{"compound": "monoclinic HfO2", "space_group": "P21/c", "system": "Si on Hf's site next to interstitial O, charge -1, spin 1/2, about C1 symmetry, nucleus: O with 1 Si at 1.63 Å and 1 Hf at 2.23 Å, part of the defect, 1.98 Å from the atom with the most spin", "method": "PBEsol on HSE06 geometries", "remark": "this charge is never the stable one", "isotropic ¹⁷O hyperfine coupling a [MHz]": -64.1, "axial ¹⁷O hyperfine coupling b (A∥ = a + 2b) [MHz]": -71.6, "quadrupole coupling eQVzz/h of ¹⁷O [MHz]": -5.56, "net spin on the atom (in its Voronoi cell) [electrons]": 0.433}